Task: estimate the ωB97M-V/C-PCM//B3LYP-D4 result for aqueous-phase HF attack cleaving the Ti–N linkage of the Ti(OH)3-NHTi(OH)3 cluster representing an oxidized titanium nitride surface (plus 3 explicit H2O, etchant conc. 1 M, route beginning with attachment of the incoming group to the metal) (remark: this method missed its lab check; includes the metal's uptake of water; the metal may hold too few waters; forms with a further bridge, which can be much lower, were left out).
Answer: relative Gibbs energy of the pre-reactive complex (25 °C, separated reactants as zero) -44.7 kJ mol⁻¹, Gibbs free energy of the intermediate (bond intact, new non-water ligand on the metal) relative to the separated reactants at 25 °C -79.0 kJ mol⁻¹ and relative free energy of the product complex (PC) at 25 °C, with the sum of the isolated reactants set to zero -135.2 kJ mol⁻¹

Q: What does PBE0-D3(BJ)/SMD//B3LYP-D4 give for the aqueous cleavage of the Si-N bond of SiF3-N(SiH3)2 (a cluster model of silicon nitride) by acid hydrolysis with H3O⁺ (6 further explicit waters, etchant at 1 mol/L, associative path) (remark: this method missed its lab check; probably too high, as the hydronium must stay beside the bond)?
A: The relative Gibbs energy of the pre-reactive complex (25 °C, separated reactants as zero) is 35.2 kJ mol⁻¹, the first transition-state free energy referenced to the reactants at infinite separation (silicon–oxygen bond formation, 25 °C) is 42.6 kJ mol⁻¹, the free-energy difference at 25 °C (first intermediate, an adduct, minus separated reactants) is 25.1 kJ mol⁻¹, the second-intermediate free energy referenced to the free reactants (adduct, 25 °C) is 26.1 kJ mol⁻¹, the Gibbs free energy of TS3 (H transfer) relative to the separated reactants at 25 °C is 32.9 kJ mol⁻¹ and the Gibbs energy ΔG at 25 °C of the third intermediate (an adduct) referenced to infinitely separated reactants is 15.6 kJ mol⁻¹.

Q: What does DLPNO-CCSD(T)/CBS//B3LYP-D4 plus ωB97M-V/SMD solvation give for the Si–H bond of SiH(CH3)2–H, a cluster model of hydrogen-rich SiC or SiCO, cleaved by HF2⁻ in water (1 M etchant, +3 explicit H2O, direct reaction, no adduct formed) (remark: this method missed its lab check)?
A: The relative Gibbs energy of the pre-reactive complex (25 °C, separated reactants as zero) is 32.0 kJ mol⁻¹, the free energy change at 25 °C from the separate reactants to the transition state for Si-F bond making, Si-H bond breaking and H transfer is 91.2 kJ mol⁻¹ and the relative free energy of the product complex (PC) at 25 °C, with the sum of the isolated reactants set to zero is -50.5 kJ mol⁻¹.

Task: estimate the PBE0-D3(BJ)/SMD//B3LYP-D4 result for the aqueous cleavage of the Si-Sb bond of Si(OH)3-SbH2 (a cluster model of antimony-doped silicon) by water (microsolvated by 3 additional waters, in pure water, associative channel) (remark: this method missed its lab check).
Answer: relative Gibbs energy of the pre-reactive complex (25 °C, separated reactants as zero) 6.7 kJ mol⁻¹, first transition-state free energy referenced to the reactants at infinite separation (silicon–oxygen bond formation, 25 °C) 61.8 kJ mol⁻¹, free-energy difference at 25 °C (first intermediate, an adduct, minus separated reactants) 58.1 kJ mol⁻¹, ΔG(separated reactants → TS2) for Si–Sb bond cleavage with transfer of hydrogen at 25 °C 60.6 kJ mol⁻¹, ΔG of the second intermediate vs. separated reactants (bond broken, new group bound to the center, 25 °C) 27.8 kJ mol⁻¹ and Gibbs free energy of TS3 (H transfer) relative to the separated reactants at 25 °C 26.6 kJ mol⁻¹

Q: What does r2SCAN-D4/SMD//B3LYP-D4 give for aqueous etching of the B–O linkage of the cluster B(OH)F-OSi(OH)3, modelling borosilicate glass, by two HF molecules (reactants plus 3 explicit H2O, preformed etchant complex conc. 1 M, associative mechanism) (remark: this method missed its lab check)?
A: The relative Gibbs energy of the pre-reactive complex (25 °C, separated reactants as zero) is 10.0 kJ mol⁻¹, the ΔG_TS1 referenced to the separate reactants (B–F bond making and H transfer, T = 25 °C) is 30.6 kJ mol⁻¹, the relative Gibbs energy of the intermediate adduct (25 °C, separated reactants taken as zero) is -18.5 kJ mol⁻¹ and the relative free energy of the product complex (PC) at 25 °C, with the sum of the isolated reactants set to zero is -34.3 kJ mol⁻¹.

Task: estimate the PBE0-D3(BJ)/SMD//B3LYP-D4 result for the aqueous cleavage of the Si-O bond of SiF3-OSiH3 (a cluster model of SiO2) by water (no further explicit waters, etchant at 1 mol/L, associative path) (remark: this method missed its lab check).
Answer: relative Gibbs energy of the pre-reactive complex (25 °C, separated reactants as zero) 15.0 kJ mol⁻¹, first transition-state free energy referenced to the reactants at infinite separation (silicon–oxygen bond formation, 25 °C) 26.9 kJ mol⁻¹, free-energy difference at 25 °C (first intermediate, an adduct, minus separated reactants) 22.7 kJ mol⁻¹, Gibbs free energy of the second transition state (H transfer) relative to the separated reactants at 25 °C 108.1 kJ mol⁻¹, second-intermediate free energy referenced to the free reactants (adduct, 25 °C) 41.3 kJ mol⁻¹ and ΔG‡ for Si-O bond cleavage via TS3 measured from the separated reactants at 25 °C 43.5 kJ mol⁻¹

Q: What does r2SCAN-D4/SMD//B3LYP-D4 give for Si–N bond cleavage in the silicon nitride cluster model Si(NH2)F2-N(SiH3)2 by two HF molecules in aqueous solution (reactants plus 3 explicit H2O, preformed etchant complex conc. 1 M, associative mechanism) (remark: this method missed its lab check)?
A: The relative Gibbs energy of the pre-reactive complex (25 °C, separated reactants as zero) is 31.3 kJ mol⁻¹, the free-energy difference at 25 °C (first intermediate, an adduct, minus separated reactants) is -36.8 kJ mol⁻¹, the ΔG(TS2, Si–F formation + H transfer) vs. separated reactants at 25 °C is -30.0 kJ mol⁻¹, the second-intermediate free energy referenced to the free reactants (adduct, 25 °C) is -62.6 kJ mol⁻¹, the TS3 Gibbs energy vs. free reactants (2 H transfers, 25 °C) is -56.3 kJ mol⁻¹ and the Gibbs energy ΔG at 25 °C of the third intermediate (an adduct) referenced to infinitely separated reactants is -97.6 kJ mol⁻¹.

Task: estimate the LC-ωPBE-D3(BJ)/SMD//B3LYP-D4 result for the aqueous cleavage of the Sc-N bond of ScCl2(H2O)-NHSc(OH)2(H2O) (a cluster model of ScN) by OH⁻ (3 further explicit waters, etchant at 1 mol/L, hydrolysis) (remark: this method missed its lab check; includes the metal's uptake of water; the metal may hold too few waters; forms with a further bridge, which can be much lower, were left out).
Answer: relative Gibbs energy of the pre-reactive complex (25 °C, separated reactants as zero) -115.1 kJ mol⁻¹, ΔG_TS (relative to separated reactants, Sc-N breaking, H transfer, T = 25 °C) -60.8 kJ mol⁻¹ and relative free energy of the product complex (PC) at 25 °C, with the sum of the isolated reactants set to zero -171.9 kJ mol⁻¹

Q: What does DLPNO-CCSD(T)/CBS//B3LYP-D4 plus ωB97M-V/SMD solvation give for aqueous H2O2/F⁻ oxidation of the Si-H bond of Si(OH)3-H (+3 explicit H2O, [preassociated etchant] = 1 M, stepwise oxidation) (remark: this method missed its lab check)?
A: The relative Gibbs energy of the pre-reactive complex (25 °C, separated reactants as zero) is 6.9 kJ mol⁻¹, the relative Gibbs free energy of TS1 (Si-O bond forming and 3 H transfers, 25 °C, separated reactants set to zero) is 87.4 kJ mol⁻¹, the relative Gibbs energy of the intermediate adduct (25 °C, separated reactants taken as zero) is 49.7 kJ mol⁻¹, the free energy of the second transition state (H–O bond forming, Si–H and O–O bonds breaking, hydrogen transfer) with respect to the isolated reactants at 25 °C is 90.3 kJ mol⁻¹ and the relative free energy of the product complex (PC) at 25 °C, with the sum of the isolated reactants set to zero is -451.7 kJ mol⁻¹.

Q: What does LC-ωPBE-D3(BJ)/SMD//B3LYP-D4 give for the aqueous cleavage of the Si-H bond of Si(CH3)3-H (a cluster model of hydrogen-rich SiC or SiCO) by F⁻ (3 additional explicit H₂O, etchant at 1 mol L⁻¹, associative reaction path) (remark: this method missed its lab check)?
A: The relative Gibbs energy of the pre-reactive complex (25 °C, separated reactants as zero) is 27.4 kJ mol⁻¹, the first transition-state free energy referenced to the reactants at infinite separation (silicon–fluorine bond formation, 25 °C) is 112.2 kJ mol⁻¹, the free-energy difference at 25 °C (first intermediate, an adduct, minus separated reactants) is 108.3 kJ mol⁻¹, the Gibbs free energy of TS2 (Si–H bond cleavage) relative to the separated reactants at 25 °C is 115.6 kJ mol⁻¹, the ΔG of the second intermediate vs. separated reactants (bond broken, new group bound to the center, 25 °C) is 87.8 kJ mol⁻¹ and the Gibbs free energy of TS3 (H transfer) relative to the separated reactants at 25 °C is 103.2 kJ mol⁻¹.

Task: estimate the ωB97M-V/C-PCM//B3LYP-D4 result for the aqueous cleavage of the In-O bond of In(OH)2(H2O)-OIn(OH)2(H2O) (a cluster model of In2O3) by acetic acid (3 further explicit waters, etchant at 1 mol/L, a path on which the metal first binds the new group) (remark: this method missed its lab check; includes the metal's uptake of water; the metal may hold too few waters; forms with a further bridge, which can be much lower, were left out).
Answer: relative Gibbs energy of the pre-reactive complex (25 °C, separated reactants as zero) -84.8 kJ mol⁻¹, first transition-state free energy referenced to the reactants at infinite separation (indium–oxygen bond formation, 25 °C) -68.9 kJ mol⁻¹, relative free energy ΔG of IM1 at 25 °C (bond still intact, new ligand other than water at the metal centre, separated reactants taken as zero) -111.1 kJ mol⁻¹, ΔG‡(TS2) with respect to the separated reactants for In–O bond formation at 25 °C -99.2 kJ mol⁻¹, ΔG of the second intermediate vs. separated reactants (bond intact, new ligand other than H2O on the metal, 25 °C) -124.1 kJ mol⁻¹ and ΔG‡ for In-O bond cleavage via TS3 measured from the separated reactants at 25 °C -84.8 kJ mol⁻¹

Q: What does r2SCAN-D4/SMD//B3LYP-D4 give for the aqueous cleavage of the Sn-O bond of Sn(CH3)2(OH)-OSn(OH)2CH3 (a cluster model of a tin-oxo resist) by HF with H3O⁺ (extra explicit H2O: 3, etchant: 1 mol/L, preassociated, pathway: metal binds incoming ligand first) (remark: this method missed its lab check; includes the metal's uptake of water; the metal may hold too few waters; forms with a further bridge, which can be much lower, were left out)?
A: The relative Gibbs energy of the pre-reactive complex (25 °C, separated reactants as zero) is -62.8 kJ mol⁻¹, the ΔG_TS1 referenced to the separate reactants (Sn–F bond making and H transfer, T = 25 °C) is -45.6 kJ mol⁻¹, the Gibbs free energy of the intermediate (bond intact, new non-water ligand on the metal) relative to the separated reactants at 25 °C is -76.7 kJ mol⁻¹, the G(TS2) − G(separated reactants), Sn–O forming, Sn–O breaking, 25 °C is -40.0 kJ mol⁻¹ and the relative free energy of the product complex (PC) at 25 °C, with the sum of the isolated reactants set to zero is -64.4 kJ mol⁻¹.